the aqueous equilibrium [Au(C2H3O2)(H2O)] + C2H3O2⁻ ⇌ [Au(C2H3O2)2]⁻ + H2O, ligand, in any protonation state: acetate by ωB97M-V/SMD//B3LYP-D4 with no outer waters (remark: this method missed its lab check; the method's mean absolute error on like measurements is 9.3 log units) => log10 of the binding constant at 25 °C 7.3, standard Gibbs energy of reaction at 25 °C -41.6 kJ/mol
HfZrO4 [Cmmm], W on Hf's site by r²SCAN => Bader charge of the W atom (defect charge -3) 1.70 e
elementary step CHNH₂* + * → CNH₂* + H* on Ni₂Al₃(101̄1) with Al termination by harmonic transition-state theory on r2SCAN+rVV10//rev-vdW-DF2 (remark: the same calculation in rev-vdW-DF2 missed its lab check on barriers) => log10 of the forward rate constant in s⁻¹ (200 °C) -0.2, log10 of the forward rate constant in s⁻¹ (300 °C) 2.2, log10 of the forward rate constant in s⁻¹ (400 °C) 3.9, log10 of the backward rate constant in s⁻¹ (300 °C, per site at unit coverages) -0.2
reaction Si3H8* + Cl* → SiH3SiH2SiH2* + HCl* on Ru/Si-terminated CsCl-type RuSi(110) precovered with 7.2 Cl per nm², supercell area of 0.97 nm² by harmonic transition-state theory on RPBE//rev-vdW-DF2 (remark: the surface itself rearranges; the layer rearranges into a higher form than its reference, and a lower one may exist; it may split as it lands; the barrier may be too high, as the path starts above the reactants' lowest state; the barrier may be too low, as DFT didn't follow the whole path) => log10 of the forward rate constant in s⁻¹ (200 °C, per site at unit coverages) -9.2, log10 of the forward rate constant in s⁻¹ (300 °C, per site at unit coverages) -5.1, log10 of the forward rate constant in s⁻¹ (400 °C, per site at unit coverages) -2.3
AlSb (F-43m) with Zn on 1.56% of the Al sites (2.7×10²⁰ cm⁻³), periodic array of neutral dopants, at the undoped r2SCAN+rVV10 lattice, no spin-orbit coupling by LAK on r2SCAN geometries (remark: the same calculation in HSE06 missed its lab check) => optical effective mass (undoped host with as many holes in rigid bands) 0.405 m_e, unscreened plasma energy (undoped host with as many holes in rigid bands) 0.954 eV
clean hexagonal La₂O₃(0001) after uptake of 11.6 HCl/nm², 1.20 nm² supercell by r2SCAN+rVV10 (remark: a rebuilt layer, which a real surface needn't reach) => mean Bader charge before the modification (lifted surface O bonded to 1 H of the added atoms) -1.40 e, mean Bader charge after the modification (lifted surface O bonded to 1 H of the added atoms) -1.30 e, mean length of the intact back bonds to La before the modification (lifted surface O bonded to 1 H of the added atoms) 2.535 Å, mean length of the intact back bonds to La after the modification (lifted surface O bonded to 1 H of the added atoms) 2.507 Å
the reaction CH3OH* → CH3* + OH* on Mo/Si-terminated tetragonal MoSi2(110) by RPBE//rev-vdW-DF2 (remark: not checked against measurements) => reaction energy (each species adsorbed separately) -0.52 eV
amorphous indium gallium oxide with an atomic In:Ga ratio of 3:1, O atom (bonded to 2 In and 1 Ga at 1.86 to 2.18 Å), quenched sample no. 8, free of defects by HSE06 on r2SCAN geometries (remark: such values missed their lab check; a learned potential made the glass) => quadrupole coupling C_Q of ¹⁷O 4.27 MHz
zircon-type ZrSiO₄, La-H pair (La_Zr–Hᵢ), charge -1, spin 1/2, about C1 symmetry, nucleus: Si with 4 O at 1.59 to 1.68 Å, 3.94 Å from the atom with the most spin by r2SCAN on HSE06 geometries (remark: this charge is never the stable one) => net spin on the atom (in its Voronoi cell) 0.001 electrons
Ru(0001)-(2×2) with 0.25 ML of O in hcp sites, Br atom (in Br3Ti; bonded to Ti, and to 3 Ru of the surface) of reacted TiBr4 (split into Br3Ti (on O and Ru) and Br (on Ru)), areal coverage of 0.99 per square nanometer by RPBE ΔSCF on r2SCAN+rVV10 geometries (remark: its lab check passed, but had no case like this; other products may be lower) => core-level Br 3d5/2 binding energy (from the Fermi level, calibrated to one measured line) 69.49 eV
amorphous indium gallium oxide with an atomic In:Ga ratio of 1:5, O atom (bonded to 4 Ga at 1.92 to 2.10 Å), quenched sample no. 7, free of defects by r²SCAN (remark: such values missed their lab check; a learned potential made the glass) => quadrupole coupling C_Q of ¹⁷O -2.89 MHz, field-gradient asymmetry η 0.66
free-standing (100) slab of polar orthorhombic (Pca21) Hf₀.₅Zr₀.₅O₂ with 6 cation layers, P ∥ c, alternating Hf/Zr planes, 1×2 supercell, unpassivated, 2 In_Hf + 1 V_O per 51 Å² cell, dopants in the topmost cation layer of the face with the lower pre-doping vacuum level by r2SCAN+rVV10 (remark: not checked against measurements; the doped film is only metastable; the k-mesh can miss a band edge) => ionisation energy (face with the higher vacuum level before doping) 7.59 eV, ionisation energy (face with the lower vacuum level before doping) 7.23 eV, electron affinity (face with the higher vacuum level before doping) 4.77 eV, electron affinity (face with the lower vacuum level before doping) 4.41 eV, theoretical band gap (counting any surface states) 2.82 eV
clean (1̄11)-oriented monoclinic ZrO₂ surface, surface O atom (bonded to 2 Zr, and to Si of the adsorbate; level with the adsorbate-free surface's top heavy atom) beside intact adsorbed SiH4, areal coverage of 0.75 per square nanometer by r2SCAN ΔSCF on r2SCAN+rVV10 geometries (remark: its lab check passed, but had no case like this; at best metastable, as a reacted form is lower) => core-level O 1s binding energy (from the vacuum level of the adsorbate-free surface, calibrated to one measured line) 535.10 eV, core-level O 1s binding-energy shift (relative to the substrate's own line) -0.05 eV, initial-state part of the O 1s shift (relative to the substrate's own line) -0.52 eV, final-state (screening) part of the O 1s shift (relative to the substrate's own line) 0.47 eV
TiSi₂(001) (Strukturbericht C54, clean surface), Ta atom (in F4Ta; bonded to 4 F, and to 2 Si of the surface) of reacted TaF5 (split into F4Ta (on Si and Ti) and F (on Ti)), areal coverage of 0.64 per square nanometer by r2SCAN ΔSCF on r2SCAN+rVV10 geometries (remark: its lab check passed, but had no case like this; the thin slab distorts; the surface is metastable, as it has a lower form; its calibration, in a metal, may not carry over; other products may be lower; less sure for a transition metal in a compound) => core-level Ta 4f7/2 binding energy (from the Fermi level, calibrated to one measured line) 24.54 eV
monoclinic Ga₂O₃, Ca-Zn pair (Ca_Ga–Zn_Ga), charge -1, spin 1/2, on the Ga site with 4 O at a mean 1.84 Å and the Ga site with 6 O at a mean 2.00 Å, about C1 symmetry, nucleus: Ga with 4 O at 1.83 to 1.87 Å, 3.38 Å from the atom with the most spin by r2SCAN on HSE06 geometries (remark: the isotropic part lacks core polarization; in a test radical the isotropic part was over 25% off the all-electron value) => isotropic ⁶⁹Ga hyperfine coupling a -22.8 MHz, axial ⁶⁹Ga hyperfine coupling b (A∥ = a + 2b) 0.54 MHz
bare SnO₂ rutile (110), etch step PF3(g) → F (on 1 Sn) + PF2 (on 1 O and 1 Sn) (PF3 breaking its P-F bond), cell area 1.29 nm² by r2SCAN+rVV10 (remark: sensitive to the slab's thickness) => zero-point correction to the activation barrier (from the adsorbed state) -0.01 eV, zero-point correction to the transition-state energy (relative to the separated reactants) 0.00 eV, zero-point correction to the adsorption energy before reaction 0.02 eV, zero-point correction to the reaction energy (from the separated reactants to the product) 0.02 eV